At the r2SCAN+rVV10 level, a surface Pt atom (bonded to 9 Pt, and to C of the adsorbate; 0.1 Å above the adsorbate-free surface's top heavy atom; one of 2 alike) beside intact adsorbed acetylacetone (enol) on clean Pt(111) (0.94 nm⁻² coverage) shows a smallest bonded Pt–Pt distance of 2.78 angstrom, a d_max(Pt–Pt) of 2.88 angstrom and a length of the Pt-C bond to the adsorbed species of 2.13 angstrom.